According to HSE06 ΔSCF on r2SCAN geometries, an In atom (neighbours O at 2.09, 2.14, 2.17, 2.32 and 2.41 Å; H at 1.90 Å; nearest metal Zn at 3.05 Å; 1.9 Å from the defect) at interstitial H (charge -1; as H on metal; nearest metals In at 1.9 Å, Zn at 2.1 Å, Ga at 2.1 Å, Zn at 2.3 Å and In at 3.1 Å) in am-InGaZnO4 (remark: not checked against measurements; a learned potential made the glass; usually not the lowest form at this charge; without the cell's charged background, about 0.2 eV higher per unit of positive charge) has a core-level In 3d binding-energy shift (relative to its element's mean in the defect-free film) of -0.10 eV.